Crystal, Space group, Theory, DFT-PBE0 energy gap Eg [eV]
GdBi5Ge6Te15, "P31m, #157", PBE0, 1.77